Formula & Space group & System & Method & Remark & Result \\
\hline
Ti5V3C2N2 & Cm & (010) surface, 6.8 Å film & DFT-PBEsol & - & computed E_gap 0.00 eV \\
Ga2Pt2YSr & C2/m & neutral Sr vacancy, 24-atom cell, from the pure elements & OFR2 & doubtful: it includes the strain energy of another functional's geometry & E_form 3.48 eV \\
Y3RhNi & P21/m & - & DFT-PBEsol & - & V/N 22.2 Å³ per atom \\
Hg2CdSe3 & Cc & - & hybrid DFT (HSE06) & - & heat of formation -0.46 eV atom⁻¹ \\